Y2VIrRh2 (space group C2/m) | optPBE-vdW | energy of formation -0.78 eV per atom
Al5P3Sb2 (space group Imm2) | PET-OMAD-S (machine-learned potential) | energy of formation -0.35 eV per atom